| Crystal | Symmetry | System | Theory | Calculated band gap Eg [eV] | lab value |
|---|---|---|---|---|---|
| ZrS2 | Fd-3m | on the lattice of TiS2 | HSE06 | 0.44 | ZrS2 (P-3m1): band gap = 1.68 eV (n-type) |
| Cs2AgAs | Cmcm, No. 63 | - | HSE06 | 1.66 | - |
| K4SeSO6 | P3m1 | -3% biaxial strain in the (0001) plane, other dimensions held | HSE06 | 5.86 | - |
| ordered AlAs0.75Sb0.25 | P3m1, No. 156 | in the Ga4As3Sb lattice | r²SCAN | 1.09 | - |
| ordered In0.75Al0.25P0.75As0.25 | Amm2, No. 38 | biaxially strained by +2.4% in the (010) plane, cell otherwise fixed | HSE06 | 1.16 | - |
| Cd2HfO4 | C2/m, No. 12 | biaxially strained by +2.25% in the (001) plane, cell otherwise fixed | DD-RSH-CAM | 4.11 | - |
| zinc-blende indium nitride | - | uniaxially strained by -1.2% along [111] | HSE06 | 0.46 | unstrained InN (zincblende, F-43m): band gap = 0.61 eV (direct) |
| Ta2Pt3 | Fmmm, No. 69 | - | r²SCAN | 0.00 | - |